Computed values

Task: estimate the PBEsol on rescaled r2SCAN geometries result for the W_Al + O_i defect complex in Al (#225) (108-site supercell, 4.31 Å apart, sharing 1 host neighbour, O beside 4 Al) (remark: not checked against measurements; may not be converged with the k-mesh).
Answer: binding energy (positive if they attract) 0.043 eV

Task: estimate the RPBE on rescaled r2SCAN geometries result for the Ru_Mo + N_i defect complex in Mo (#229) (108-site supercell, 3.55 Å apart, sharing 2 host neighbours, N beside 6 Mo) (remark: not checked against measurements; the interaction reaches far, so further shells and periodic images may matter).
Answer: binding energy (positive if they attract) 0.079 eV

Task: estimate the RPBE on rescaled r2SCAN geometries result for the Al-Ti pair (Al on Ru's site and Ti on Ru's site) in Ru (P63/mmc) (96-site supercell, 3.77 Å apart, on lattice sites 3.79 Å apart, sharing 4 host neighbours) (remark: the same calculation in r2SCAN missed its lab check on indium's pairs in Cu and Ag).
Answer: binding energy (positive if they attract) -0.034 eV

Q: What does RPBE on r2SCAN+rVV10 geometries give for one zirconium atom on free-standing monolayer 1H-WS2 with oxygen in place of one sulfur of the upper face (remark: the same calculation in r2SCAN+rVV10 missed its lab check; a lower state that displaces an atom of the sheet isn't counted)?
A: The binding energy (at its deepest site, against the free atom, positive if bound) is 2.72 eV and the energy relative to an adatom on the pristine sheet (at its deepest site) is -0.96 eV.

Task: estimate the r2SCAN result for the Cu_Ru + O_i defect complex in RuAl (#221) (CsCl type structure, 108-site supercell, 4.71 Å apart, sharing no host neighbours, O beside 2 Al and 3 Ru) (remark: not checked against measurements; the interaction reaches far, so further shells and periodic images may matter).
Answer: binding energy (positive if they attract) -0.077 eV

Q: What does rev-vdW-DF2 on r2SCAN+rVV10 geometries give for one Hf atom on suspended single-layer 1H-WSe2 with two adjacent Se2 double vacancies, each an empty column (remark: the same calculation in r2SCAN+rVV10 missed its lab check; at its deepest site the atom has taken the place of one W, which it pushed off)?
A: The binding energy (at its deepest site, against the free atom, positive if bound) is 6.03 eV and the energy relative to an adatom on the pristine sheet (at its deepest site) is -4.39 eV.

Task: estimate the RPBE on rescaled r2SCAN geometries result for the Cl-O pair (Cl off-centre on a vacant Al site and interstitial O) in CuAl2 (I4/mcm) (θ phase structure, 96-site supercell, 4.26 Å apart, sharing no host neighbours, Cl beside 3 Al, O beside 4 Al) (remark: not checked against measurements; the lone Cl has another site of nearly the same energy; may include binding to the vacancy beside Cl).
Answer: binding energy (positive if they attract) 0.169 eV

Task: estimate the RPBE on rescaled r2SCAN geometries result for the Ag_Cu + B_i defect complex in Cu (#225) (108-site supercell, 4.07 Å apart, sharing 1 host neighbour, B beside 6 Cu) (remark: not checked against measurements; the lone B has another site of nearly the same energy).
Answer: binding energy (positive if they attract) 0.008 eV

Q: What does rev-vdW-DF2 on r2SCAN+rVV10 geometries give for isolated Ga atom on substrate-free 1T-PtSe2 single layer with a cross-layer Se vacancy pair on nearest-neighbour top and bottom sites (remark: the same calculation in r2SCAN+rVV10 missed its lab check; may not be converged)?
A: The binding energy (at its deepest site, against the free atom, positive if bound) is 3.63 eV, the energy relative to the free atom (at the transition state for passing through) is -2.73 eV, the energy relative to an adatom on the pristine sheet (at its deepest site) is -1.91 eV and the energy relative to an adatom on the pristine sheet (at the transition state for passing through) is -1.01 eV.

Q: What does RPBE on rescaled r2SCAN geometries give for the Cu_Co + C_i defect complex in Co (#225) (108-site supercell, 3.95 Å apart, sharing 1 host neighbour, C beside 6 Co) (remark: not checked against measurements)?
A: The binding energy (positive if they attract) is -0.010 eV.

Q: What does PBEsol on rescaled r2SCAN geometries give for the Mn–O complex, with Mn substituting for Al and O sitting off-center in the Ni vacancy, in NiAl (#221) (CsCl type structure, 108-site supercell, 2.11 Å apart, on lattice sites 2.48 Å apart, sharing 3 host neighbours, O beside 3 Al and 1 Ni) (remark: not checked against measurements; may include binding to the vacancy beside O)?
A: The binding energy (positive if they attract) is 0.085 eV.